Simulation summary

compound, theory, remark, thermodynamic threshold (T = 0 K) [eV]
the gas-phase dissociative ionization e⁻ + Mo(CO)5(SMe2) → Mo(CO)5 + Me2S⁺ + 2 e⁻, PBE0-D3(BJ)//ωB97X-D3(BJ), not checked against measurements, 9.86